| formula | symmetry | case | method | volume [Å³ per atom] |
|---|---|---|---|---|
| PaMg₂ | R-3m, rhombohedral | - | r2SCAN | 24.4 |
| LaTaO3(TeO3) | Cmc21 | no spin | PBE | 14.1 |
| Ba₂Cd(CN)₆ | P-3m1, trigonal | - | r2SCAN | 19.2 |
| CaNi6 | I4/mmm | - | r2SCAN | 12.6 |